First-principles data

Crystal	Space group	System	Functional	Electron work function [eV]
tetragonal Th2AlH4	I4/mcm	(110) slab, top layer half a plane of H, then Th2H4	r2SCAN	3.13
cubic Th6Mg23	Fm-3m	(111) slab, top layer 3 Mg, then Mg	r2SCAN	3.71
TbSb	Fm-3m	(110) surface, ending in half a plane of TbSb over TbSb	r2SCAN+rVV10	4.19
Nb7B6C3	Cmmm	(021) surface, ending in Nb over Nb and C	r2SCAN	3.85